Computed values

| formula | symmetry | case | theory | remark | result |
|---|---|---|---|---|---|
| OH-terminated m-HfO2(-111) (terminal OH: 2.3 nm⁻², bridging OH: 2.3 nm⁻²) | - | Cl atom (bonded to P, and to Hf of the surface; one of 2 alike) of intact adsorbed PCl3, at a coverage of 0.76/nm² | PBEsol ΔSCF on r2SCAN+rVV10 geometries | its lab check passed, but had no case like this; at best metastable, as a reacted form is lower | core-level Cl 2p3/2 binding energy (from the vacuum level of the adsorbate-free surface, calibrated to one measured line) 205.44 eV |
| zinc blende InP | F-43m, No. 216 | interstitial Au, charge state +1 | HSE06 hybrid DFT | - | distance from Au to P (the 3 nearest P) 2.50 Å; distance from Au to In (the 3 nearest In) 2.76 Å |
| cubic NbC | Fm-3m, No. 225 | Pt-for-Nb substitution, chemical potentials bounded by the elemental phases or spontaneous vacancy formation, competing compounds not considered | r2SCAN meta-GGA | not checked against measurements | solution energy (Nb-rich, Pt from bulk Pt) 3.72 eV; solution energy (C-rich, Pt from bulk Pt) 3.65 eV |
| reaction Al(CH3CH(CH2)CH3)3Cl* + ZrCpCl2* → Al(CH3CH(CH2)CH3)2Cl* + Zr(CH3CH(CH2)CH3)CpCl2* on Al-terminated D023-ZrAl3(110) | - | - | harmonic transition-state theory on rev-vdW-DF2 | this method missed its lab check on barriers | log10 of the forward rate constant in s⁻¹ (200 °C, per site at unit coverages) -4.6; log10 of the forward rate constant in s⁻¹ (300 °C, per site at unit coverages) -1.8; log10 of the forward rate constant in s⁻¹ (400 °C, per site at unit coverages) 0.2; log10 of the backward rate constant in s⁻¹ (300 °C, per site at unit coverages) 1.0 |
| an extra S atom in amorphous Ti35Al15N50 | - | mean over cells, most stable site half filled in equilibrium with ideal triplet S2 gas | RPBE on rescaled r2SCAN geometries | not checked against measurements; a site's energy may be too low, if the glass itself settled; a most stable site has a host atom moved to another place, and a lower one may have been missed; the glass itself settled at a site, which makes this unsure; a learned potential made the glass | log10 of the gas pressure in bar (25 °C) -59.5; log10 of the gas pressure in bar (100 °C) -45.6; log10 of the gas pressure in bar (400 °C) -21.0 |
| hydroxylated α-cristobalite SiO2(101) (single silanols, 4.9 OH/nm²) | - | band of the torsion of OH bonded to Si (one mode per cell) at the reacting site before the step O-HfCl(OH)2* + H2O → O-Hf(OH)3* + HCl (earlier: HfCl4 binds at O-H and loses Cl as HCl, then H2O replaces the grafted group's Cl with OH, releasing HCl (twice)), cell covering 1.6 square nanometres | r2SCAN+rVV10 | - | share of the named motion in the band 76 % |
| (0001) surface of α-Al2O3, hydroxylated with 15.3 bridging OH per nm² | - | reaction O-H* + Zr(MeCp)2Me(OMe) → O-Zr(MeCp)2(OMe)* + CH4 (first ligand exchange), calculated in a cell of 1.37 square nanometers | HSE06-D3(BJ)//r2SCAN+rVV10 | crowded by its periodic images | computed gap of the thin slab with its surface states (at the transition state) 3.62 eV |
| β-Ga2O3 | C2/m, No. 12 | Li-for-Ga substitution next to a Li-for-Ga substitution, charge -1, spin 1/2, on the Ga site with 4 O at a mean 1.84 Å and the Ga site with 4 O at a mean 1.84 Å, about C2 symmetry, nucleus: Ga with 6 O at 1.94 to 2.10 Å, 1.94 Å from the atom with the most spin, mean of 2 alike | r2SCAN on HSE06 geometries | - | quadrupole coupling eQVzz/h of ⁶⁹Ga 13.6 MHz; net spin on the atom (in its Voronoi cell) -0.004 electrons |